Computed values

Within one-shot HSE06 on r2SCAN+rVV10 orbitals and geometries, a free-standing (101) slab of tetragonal (P42/nmc) ZrO2 with 6 cation layers (indexed using lattice constants 3.6 × 3.6 × 5.2 Å, uncoated, 1 V_O and 2 Zr-site Y per lateral cell of 45 Å², dopants confined to the outermost cation plane) (remark: the same calculation in r2SCAN+rVV10 missed its lab check; the doped film is only metastable with the dopants in the middle) is found to have an E_seg (vs. film center, negative = favorable) of -0.528 eV per Y.